K2TlLi3I3Br3 (Cm)
functional: rev-vdW-DF2
remark: doubtful: it includes the strain energy of another functional's geometry
energy of mixing from TlLiIBr and KLiIBr in the R3m structure: 0.021 meV/atom

KTl2Li3I3Br3 (Cm)
functional: rev-vdW-DF2
remark: doubtful: it includes the strain energy of another functional's geometry
energy of mixing from TlLiIBr and KLiIBr in the R3m structure: -0.042 meV/atom